{"formula": "4H-SiC", "sg": "P63mc", "case": "Be substituting for Si next to Be substituting for Si, 4H polytype, charge -1, spin 1/2, on the hexagonal site of Si and the hexagonal site of Si, about C1 symmetry, nucleus: Si with 4 C at 1.86 to 1.90 Å, 1.86 Å from the atom with the most spin", "xc": "DD-PBE0 on HSE06 geometries", "remark": "the isotropic part lacks core polarization", "A_iso(²⁹Si) [MHz]": 21.9, "axial spin-dipolar term b of the ²⁹Si A-tensor (A∥ = a_iso + 2b) [MHz]": 0.70}